At the HSE06 on r²SCAN geometries level, an In atom (bonded to 5 O; to 6 O without the defect; 2.46 Å from the defect) at interstitial H (charge -1; as H on metal; nearest metals Ga at 1.6 Å, In at 2.5 Å, In at 2.5 Å, Zn at 2.6 Å and Ga at 2.6 Å) in InGaZnO$_4$ in a low-density amorphous state at 5.53 g/cm³ (remark: such values missed their lab check, which had only other elements; a learned potential made the glass; usually not the lowest form at this charge) shows a ¹¹⁵In nuclear quadrupole coupling constant (C_Q) of -244 MHz.